Computed values

formula & symmetry & system & functional & remark & result \\
\hline
4H-SiC & P63mc & Cl migration by the interstitial mechanism, path: the lowest for long-range travel within one plane, charge -1 & DFT (r2SCAN) & not checked against measurements & E$_{mig}$ 1.28 eV \\
orthorhombic nickel monosilicide (NiSi) & Pnma & Si_Ni-V_Ni pair & DFT-PBEsol & the same calculation in r2SCAN missed its lab check on diffusion in compounds; a lower path may exist & migration energy E$_m$ (∥ c) 2.27 eV; E$_a$ of diffusion along [001], formation energy included, stoichiometric material at 300 °C 5.72 eV; migration barrier along the c axis relative to the lowest metastable state on the path 2.16 eV \\
HfN & Fm-3m & Ag migration by the interstitial mechanism & optB86b-vdW on r²SCAN geometries & not checked against measurements & migration energy for three-dimensional diffusion 1.86 eV; E$_{sol}$ of Ag at the highest saddle point (μ_Ag = E$_{bulk}$) 12.62 eV; relative energy of the true interstitial configuration, referenced to the most stable configuration with the atom on a host site 1.42 eV; E$_m$ for the direct interstitial mechanism, solute never residing on a host site 0.44 eV \\
cubic cobalt disilicide (CoSi$_2$) & Fm$\bar{3}$m & vacancy-mediated migration of Ag, substitutional on the Si site, paired with V_Si & PBEsol on r²SCAN geometries & not checked against measurements; a structure wasn't relaxed in its final electronic state; an upper bound; activation energies built on it missed their lab check & migration energy for three-dimensional diffusion 1.50 eV; energy of the highest solute–vacancy exchange transition state above the lowest-energy solute–vacancy pair 1.30 eV \\
atomic Ta adsorbed on the Si-terminated surface of (10$\bar{1}$1)-oriented C40 TaSi$_2$ & - & outermost atoms shifted to the lowest-energy configuration found without enlarging the as-cut cell & DFT-PBEsol & the same calculation in r2SCAN missed its lab check on pure metals' adatoms; its lowest form is Ta on Si's site plus Si adatom; a lower path may exist & migration energy barrier in the [010] direction 1.54 eV; Arrhenius activation energy for diffusion (formation + migration) in direction [010], stoichiometric material at 300 °C 2.95 eV; energy difference ΔE (saddle point minus unreconstructed defect) for the [010] migration path 1.33 eV; hopping barrier across [010] 1.64 eV; ΔE$_f$ + ΔE$_m$ for diffusive transport perpendicular to [010], stoichiometric crystal at 300 °C 3.05 eV; migration energy barrier E$_m$ across [010] with respect to the path's lowest metastable configuration 1.43 eV \\
isolated Zr adatom on P6/mmm-phase Zr$_4$Al$_3$(0001) with Al surface termination & - & bulk-truncated surface, most stable termination & DFT-PBEsol & the same calculation in r2SCAN missed its lab check on pure metals' adatoms; may include the magnetism of the slab's underside; uses lower magnetic states in which it wasn't relaxed & energy barrier to migration 1.94 eV; effective diffusion barrier, formation energy plus migration barrier, stoichiometric crystal at 300 °C 2.66 eV \\
diffusion of the Si self-interstitial in bulk fluorite NiSi2 & - & - & DFT (r2SCAN) & not checked against measurements; the defect's lowest form includes an antisite, and might come apart & E$_{mig}$ 1.14 eV \\
cubic nickel monoaluminide (NiAl) & Pm$\bar{3}$m & vacancy-mediated migration of Si, substitutional on the Al site, paired with V_Al & optB86b-vdW on r²SCAN geometries & not checked against measurements; an upper bound; activation energies built on it missed their lab check & migration energy for three-dimensional diffusion 1.75 eV; energy of the highest solute–vacancy exchange transition state above the lowest-energy solute–vacancy pair 1.67 eV \\
diffusion of the O vacancy in bulk monoclinic HfO2 & - & defect charge +2 & hybrid DFT (HSE06) & not checked against measurements; no finite-size charge correction & E$_{mig}$ 0.84 eV \\
rhombohedral lanthanum aluminium oxide & R$\bar{3}$c & Cl$_{i}$ diffusion, path: the lowest for long-range travel, charge +1 & hybrid DFT (HSE06) & not checked against measurements & E$_{mig}$ 2.06 eV \\
adsorbed silicon atom on the Si-terminated surface of (021)-oriented C49 TiSi$_2$ & - & outermost atoms shifted to the lowest-energy configuration found without enlarging the as-cut cell & DFT-PBEsol & the same calculation in r2SCAN missed its lab check on pure metals' adatoms; a lower path may exist; uses lower magnetic states in which it wasn't relaxed & hopping barrier across [100] 1.19 eV; ΔE$_f$ + ΔE$_m$ for diffusive transport perpendicular to [100], stoichiometric crystal at 300 °C 1.52 eV \\
tetragonal ditungsten nitride (W$_2$N) & I4$_1$/amd & Cu$_{i}$ diffusion & RPBE on r²SCAN geometries & not checked against measurements; the host's order may not be its lowest & migration barrier within the (001) plane 2.39 eV; migration energy for three-dimensional diffusion 2.50 eV; E$_{sol}$ of Cu at the highest saddle point (μ_Cu = E$_{bulk}$) 6.21 eV; relative energy of the true interstitial configuration, referenced to the most stable configuration with the atom on a host site 0.25 eV; E$_m$ for the direct interstitial mechanism, solute never residing on a host site 2.25 eV \\